At the PBEsol on HSE06 geometries level, Mn on Ga's site in beta-Ga2O3 (space group C2/m) (charge -1, spin 5/2, on the Ga site with 6 O at a mean 2.00 Å, about Cs symmetry, nucleus: Ga with 4 O at 1.80 to 1.87 Å, 3.37 Å from the atom with the most spin, mean of 2 alike) (remark: the isotropic part lacks core polarization) shows an isotropic ⁶⁹Ga hyperfine coupling a of 17.1 MHz and an axial ⁶⁹Ga hyperfine coupling b (A∥ = a + 2b) of 0.48 MHz. According to PBEsol on HSE06 geometries, B on Ga's site next to interstitial Be in wurtzite GaN (space group P63mc) (charge +1, spin 1/2, about Cs symmetry, nucleus: Ga with 4 N at 1.93 to 2.04 Å, 3.25 Å from the atom with the most spin, mean of 2 alike) (remark: this charge is never the stable one; the isotropic part lacks core polarization) has an isotropic ⁶⁹Ga hyperfine coupling a of 51.5 MHz and an axial ⁶⁹Ga hyperfine coupling b (A∥ = a + 2b) of 1.80 MHz.